Calculated properties

## bilayer of WSSe (S-W-Se from the bottom) on MoSe2 midway between AbA BcB and AbA CaC stacking, stacking notation starts at the bottom, capitals mark anions, common in-plane lattice imposed on the layers
rev-vdW-DF2 results
remark: not checked against measurements; sensitive to the choice of valence shells
energy measured from that of the AbA BcB registry: 19.95 meV per unit cell
spacing of the atomic planes bounding the van der Waals gap: 3.203 Å

## conversion of NH3 + Sn(OH)3(OSn(OH)3) to Sn(OH)3(NH2) + Sn(OH)4 in water, 1 mol dm⁻³ in pure water, undissociated forms, no explicit solvent
r2SCAN-D4/SMD//B3LYP-D4 results
remark: checked against only a few measurements
change in Gibbs energy on reaction at 25 °C: 12.5 kJ/mol

## gaseous Pt(O2CH)2, name: bis(formato)platinum
B2GP-PLYP-D3(BJ)//ωB97X-D3(BJ) results
remark: not checked against measurements
vertical ionization potential: 9.58 eV
adiabatic ionization energy: 9.42 eV
vertical electron affinity: 0.38 eV
adiabatic electron affinity including structural rearrangement of the anion: 1.95 eV
VDE (rearranged anion): 3.93 eV

## gas-phase ion-pair formation e⁻ + BMe2(OSiMe3) → BMe(OSiMe3)⁺ + CH3⁻ + e⁻
r2SCAN-D4//ωB97X-D3(BJ) results
remark: not checked against measurements
thermochemical threshold Eth(0 K): 9.30 eV

## rutile TiO2 with 1 Si for Ti in 8 formula units, (101) film clamped to the lattice of MoO2, space group P1, the ideal rutile cell's axes
DFT (PBEsol) results
remark: the same calculation in r2SCAN+rVV10 missed its lab check; the cell is polar, so this may be a frozen ferroelectric's response; r2SCAN+rVV10 missed a lab check of how strain shifts anatase's soft mode; undoped rutile TiO2 comes out much too soft
soft-mode frequency along the a axis: 89 cm⁻¹
soft-mode frequency along the b axis: 59 cm⁻¹
soft-mode frequency along the c axis: 113 cm⁻¹
soft-mode fraction of the ionic dielectric tensor component ε_ion,aa: 0.15
proportion of the ionic dielectric response along b arising from the soft phonon: 0.27
soft-mode fraction of the ionic dielectric constant along c: 0.16

## amorphous SiO2 surface with a coverage of 4.1 OH/nm², etch step (*O)3Si(OH) + H3PO4(g) → (*O)2Si(OH)(OPO(OH)2) + *OH (H3PO4 breaking the Si-O back bond), at the Si atom initially coordinated to four O atoms at 1.59, 1.62, 1.64 and 1.65 Å, breaking the 1.65 Å bond, 1.45 nm² supercell
r2SCAN+rVV10 results
remark: one patch of a glass that a learned potential made; one site of one small amorphous model; the surface is metastable, as it has a lower form; so low a frequency is only rough
lower-bound value of the transition structure's imaginary frequency: 95 cm⁻¹

## adsorbate-free α-Al2O3(0001), ordered monolayer of the phosphonic acid C6H6F9O3P (R-PO(OH)2 → RPO3H* + H*, R = 1H,1H,2H,2H-perfluorohexyl, H* on a surface anion)
optB88-vdW on rev-vdW-DF2 geometries results
remark: this kind of calculation missed its lab check; at one density or more, protons moved, so the layer isn't quite the equation's product; at one density or more, includes a rearrangement of the surface
grafting density σ with minimum energy per molecule (σ = 2.04, 2.56 or 3.41): 2.56 molecules/nm²

## 2H-MoS2, Li_i
r2SCAN+rVV10 with HSE06 band edges results
remark: a lower state may be missing
maximum stable charge state: 1 e
lowest stable net charge: 0.00 e